We ran DFT (r2SCAN) on WMnB (P4/m) and found that its shear modulus is 158 GPa and its Young's modulus is 357 GPa.